Computed values

r²SCAN+rVV10 gives an S atom (bonded to 2 C, and to Ru of the surface) of intact adsorbed thiophene on Ru(0001)-p(2×2)-O (θ = 1/4, hcp sites) (coverage = 0.99/nm2) (remark: partly dissociated, with a bond stretched by over 18%; a bond of the surface opens) a distance from S to its nearest bonded C neighbour of 1.80 Å, a max. S-C bond distance of 2.04 Å, a S–Ru bond length to the surface of 2.34 Å and a height along the surface normal, measured from the adsorbate-free slab's topmost heavy atom of 1.1 Å.